DFT results

CaCu2O8V2 in P21/c, No. 14 was studied in Boltzmann equation in r2SCAN+U, where its relative contribution of phonon coherences to the lattice thermal conductivity at 300 K (BTE, r2SCAN+U) equals 30.75 % and its r2SCAN+U BTE mode-averaged phonon linewidth normalized by frequency at 300 K equals 2.64 %.